First-principles data

Q: What does DFT (r2SCAN) give for Ta3Nb2C5 (#139)?
A: The modulus of rigidity (G) is 225 GPa and the elastic modulus (E) is 551 GPa.

Task: estimate the DFT (r2SCAN) result for Ti2TaHg2N2 (#164).
Answer: magnetization M 0.00 Bohr magnetons per atom

Task: estimate the DFT-PBEsol result for a (110)-oriented LaCo2P4 surface (#139) (non-spin-polarized).
Answer: workfunction 3.37 eV

Q: What does DFT (r2SCAN) give for Cu3Zr8N8S6 (#166)?
A: The mean atomic volume is 14.7 Å3/atom.

Task: estimate the PBEsol against the same mixture relaxed again result for Sc5Ta2N5 (I4/mmm) (compare: mixture).
Answer: formation energy with respect to competing phases (PBEsol) 71 meV per atom

Task: estimate the an optimally tuned hybrid (PBE-based) result for BaH2S4 (#4).
Answer: tuned fraction of short-range exact exchange 29.8 % and spatial spread of the Wannier orbital on which the hybrid functional is tuned 4.63 Å²

Task: estimate the DFT (r2SCAN) result for Ta2CH (#156).
Answer: ΔHf -0.54 eV/atom

Task: estimate the DFT (r2SCAN) result for Ti8Ga2C4Bi3 (#146).
Answer: magnetization M 0.00 Bohr magnetons per atom

Q: What does a search for surface states (r2SCAN+rVV10) give for CaMg2Te3 (#194) (remark: may differ on a face or cut of like energy)?
A: The calculated combined extension of occupied and unoccupied surface states into the gap is 0.32 eV, the calculated extent of occupied surface states into the band gap is 0.29 eV and the calculated in-gap extent of unoccupied surface states below the bulk CBM is 0.03 eV.

Task: estimate the DFT (LDA) result for Ir6BeGa4Al (#99).
Answer: D_calc 15.73 g/cm3, E_compound − E_competing phases 1 meV per atom and D(EF) 0.14 per eV per atom

Task: estimate the r2SCAN+rVV10 result for a (001)-oriented SbSBr surface (#62).
Answer: surface energy σ 0.28 J m⁻²

Task: estimate the r2SCAN+U result for BaCu2O4 (#127).
Answer: modulus of rigidity (G) 24 GPa and elastic modulus (E) 64 GPa

Q: What does hybrid DFT (HSE06) give for CsHf2N3 (I4/mmm)?
A: The calculated Eg is 2.00 eV.

Q: What does DFT (r2SCAN) give for the He_i defect in Na3VO4 (#121) (remark: in a cell of 16 atoms)?
A: The binding energy of an extra helium atom to the host lattice is -0.44 eV and the lattice volume expansion due to a single helium interstitial is 4.1 Å^3.

Task: estimate the r2SCAN+rVV10 result for SrLu2Hf4S12 (#162).
Answer: B0 41 GPa

Q: What does DFT (r2SCAN) give for KHf8B18 (P6/mmm)?
A: The mean atomic volume is 10.3 Å3/atom.

Q: What does r2SCAN+U give for Na3LiDy4Cu24O32 (#204)?
A: The mean atomic volume is 10.6 Å3/atom.

Task: estimate the DFT-PBEsol result for BiAs3O6 (#212).
Answer: D_calc 5.32 g/cm3 and E_compound − E_competing phases 31 meV per atom

Q: What does DFT-PBEsol give for the (11-21) surface of Ta6CN2 (P-31m)?
A: The surface energy σ is 2.88 J m⁻².

Q: What does the study of a defect (r2SCAN, against HSE06's band edges, with one trapped carrier's self-interaction removed) give for the P_S defect in ZnBeS2 (#29)?
A: The E_f(defect) at EF = (EV + EC)/2 for the most favorable chemical potentials is 0.60 eV.

Task: estimate the r2SCAN+rVV10 result for PbS (#62).
Answer: magnetization M 0.00 Bohr magnetons per atom

Q: What does DFT (r2SCAN) give for Li2MoO4 (Fd-3m)?
A: The magnetization M is 0.00 Bohr magnetons per atom.

Task: estimate the DFT (r2SCAN) result for DyGaO3 (#70).
Answer: mean atomic volume 12.2 Å3/atom

Task: estimate the DFT (r2SCAN) result for the (101) surface of HfGa2Al (I4/mmm).
Answer: workfunction 4.34 eV

Task: estimate the DFT (r2SCAN) result for BaSrMg4N4 (#164).
Answer: magnetization M 0.00 Bohr magnetons per atom

Q: What does DFT (r2SCAN) give for Sc2AlN (#194)?
A: The ΔHf is -1.17 eV/atom.

Q: What does DFT (r2SCAN) give for Ni5Ge3 (#139)?
A: The mean atomic volume is 11.8 Å3/atom.

Task: estimate the r2SCAN+U result for Ni16CrSi7O32 (P-43m).
Answer: modulus of rigidity (G) 105 GPa and elastic modulus (E) 273 GPa

Task: estimate the DFT (r2SCAN) result for MgAuScO3 (R-3m).
Answer: magnetization M 0.00 Bohr magnetons per atom

Q: What does a learned potential, on a structure that the potential relaxed and DFT didn't give for Ti13C8Bi8 (#156)?
A: The MLIP-relaxed volume (no DFT relaxation) is 16.79 Å3/atom, the E_f (MLIP energy and geometry, not DFT-relaxed) is -0.556 eV/atom and the MLIP energy above competing phases (MLIP-relaxed structure, no DFT relaxation) is 59 meV per atom.

Task: estimate the hybrid DFT (HSE06) result for La23RuO26(O2)11 (#6).
Answer: calculated Eg 2.79 eV

Q: What does DFT (r2SCAN) give for Hf7TaC8 (#225)?
A: The magnetization M is 0.00 Bohr magnetons per atom.